DFT results

At the PBEsol at r2SCAN's lattice level, germanium replacing silicon complexed with carbon replacing silicon in quartz (silicon dioxide) [No. 154] (charge state 0, C1 symmetry) shows a ⟨d(C–O)⟩ over 4 O neighbors of the defect C of 1.394 Å.